First-principles data

With PBEsol+DMFT, we obtain for a (11-20)-oriented surface of intermetallic CoPdNi2 (space group R3m, #160) (slab thickness = 3.8 Å) a largest lasting moment of a d shell in the paramagnet of 1.670 μB, a largest instantaneous moment of a d shell of 1.908 μB and a mass enhancement of the quasiparticles of 4.319.
Calculations on intermetallic CaRu4Sn6 (space group I-42m, #121) with PBEsol yield a bulk modulus of 123 GPa.
With MS-PBEl, we obtain for a neutral vacant oxygen site (Va_O) (site 1 of 4) in Q-phase NaNbO3 (cell size N_atoms = 40) (remark: doubtful) a net spin moment of the cell of 0.222 μB and a largest spin moment on one atom of 0.027 μB.
With r2SCAN, we obtain for Sc2ZnO4 (space group Fd-3m) a lattice constant a of 8.727 Å.
With PET-MAD-S 1.6 (machine-learned potential), we obtain for a neutral vacant ruthenium site (Va_Ru) in potassium niobium ruthenium oxide (K2NbRuO6) (space group Fm-3m, #225) (vs. pure elements, 40 atoms/cell) a defect formation energy of 10.07 eV.
Calculations on aluminum indium gallium nitride (Al2InGaN4) (space group I-4, #82) with HSE06 yield a calculated band gap of 3.32 eV.
Calculations on a (110)-oriented surface of intermetallic Sc4ZrRh5 (space group P4/mmm, #123) (slab thickness = 4.5 Å) with HSE06 (remark: doubtful: it includes the strain energy of another functional's geometry) yield a surface energy of 1.64 J/m2.
Calculations on arsenic at the phosphorus position (As_P) in Nb4InC2P (space group P-6m2, #187) (1 in every 4 substituted) with rev-vdW-DF2 yield a density of states within about 0.4 eV of the Fermi level of 0.413 states/eV per atom.